Calculated properties

* the transition state in the aqueous oxidation of the Si-Si bond of SiH(OSiH3)2-SiH3 (a cluster model of silicon's native oxide) by H2SO5, 3 further explicit waters, etchant at 1 mol/L, its parts already together, one-step oxidation; at this point: 2 Si-O bonds form, Si-Si breaks, O-O breaks and 2 H transfers: B3LYP-D4/C-PCM Si-Si bond distance (bond to the leaving group) 2.359 angstrom, modulus of the imaginary frequency ω_i 389 1/cm, r(Si–O, forming) 2.065 angstrom, ∠(incoming group···central atom–leaving group) 83 °